First-principles data

| crystal | space group | case | functional | remark | result |
|---|---|---|---|---|---|
| rock-salt HfN | - | dilute-limit P incorporation | r2SCAN | it replaces N | solution energy at the solubility limit 2.64 eV; solute-induced volume change 12.0 Å³ per solute atom |
| SrSi7N10 | Pc | Al-for-Si substitution, site 2a at 0.1 0.38 0.36, in the growth that favours it most | r²SCAN with HSE06 band edges | further charges may be stable | defect formation enthalpy with the Fermi energy at midgap 0.40 eV |
| lithium niobite (LiNbO2) | - | (10-10) surface plane, Nb (out of NbO2) termination above 2 O (out of NbO2) and 2 Li, from the bulk band edges | HSE06 | - | EA 1.35 eV |
| (001) Ba4Mg(CN2)4F2 surface | P21/c | N (out of BaN2) termination above C, BaN and MgF2, from the bulk band edges | HSE06 | - | VBM depth below vacuum 5.54 eV |
| α-Mg2V2O7 | P21/c | F on O's site, site 4e at 0.32 0.63 0.65 | r²SCAN with HSE06 band edges | further charges may be stable | unpaired-electron count n_unp at a net charge of +1 0.00; unpaired-electron count n_unp at a net charge of 0 1 |
| Cs2CdSn3Se8 | P212121 | In on Cd's site | HSE06 | further charges may be stable | (+1/0) CTL above the VBM 1.98 eV; (+1/0) CTL below the CBM 0.04 eV |
| cuprite (Cu2O) | - | Cu vacancy defect paired with a Cl-for-O substitution | r2SCAN | - | (0/−1) CTL above the VBM 0.79 eV |
| Ga4NbO8 | C2/m | - | r2SCAN | - | average volume per atom 11.5 Å3/atom |